First-principles data

r²SCAN predicts that the Sc₃Si₅/Si interface at a doping concentration of 3 × 10²⁰ cm⁻³ has an E_F depth into the slab bands of 0.00 eV, a log10 of the n-type contact resistance-area product of -9.37 Ω cm² and a log₁₀(p-type contact resistivity ρ_c) of -8.13 Ω cm².